Computed values

r2SCAN+rVV10 predicts that rhombohedral WTa16Cr15O88 in #160 has a formation energy of -2.4 eV/atom.
r2SCAN+rVV10 gives mullite-type Fe4Bi2O9 a formation energy of -1.6 eV/atom.